Calculated properties

crystal; space group; case; method; remark; result
Pt3Rh2 (101) surface; I4/mmm, tetragonal; 8.1 Å slab; HSE06; -; density of states within about 0.2 eV of the Fermi energy 1.061 states/eV per atom
Co4Cu3 (11-20) surface; R-3m, rhombohedral; 6.2 Å slab; r2SCAN; -; "density of states within about 0.2 eV of the Fermi energy 0.614 states/eV per atom; near-EF spin polarization -57.57 %; maximum atom-resolved spin moment 2.111 μ_B"
AgAu8Pd2; -; (110) slab, ~8 Å thick, indexed on the ordered crystal's axes, outermost Au replaced by Hg; vdW-DF-cx; doubtful; density of states within about 0.2 eV of the Fermi energy 0.308 states/eV per atom
CHf2Sb; P63/mmc, hexagonal; -; rev-vdW-DF2; -; density of states within about 0.2 eV of the Fermi energy 0.472 states/eV per atom
Pt8In; I4/mmm; (100) surface, 16.8 Å film; HSE12s; -; density of states within about 0.2 eV of the Fermi energy 0.748 states/eV per atom
Sn4Sr3Zn2; -; (110) slab, ~9 Å thick, indexed on the ordered crystal's axes, outermost Sn replaced by Ge; HSE06; -; density of states within about 0.2 eV of the Fermi energy 0.319 states/eV per atom
NiSiW; -; (001) slab, ~10 Å thick, indexed on the ordered crystal's axes, outermost W replaced by Ti; LDA; -; density of states within about 0.2 eV of the Fermi energy 0.768 states/eV per atom
Al2NiPt; -; (110) slab, film thickness ~8 Å; HSE06; doubtful; density of states within about 0.2 eV of the Fermi energy 0.306 states/eV per atom